ZnSe (zinc monoselenide), vacant Zn lattice site, defect charge of -2 by r2SCAN meta-GGA (remark: a lower structure may have been missed; this charge state may not be the stable one) → selenium–vacancy separation for the 4 closest selenium atoms 2.31 angstrom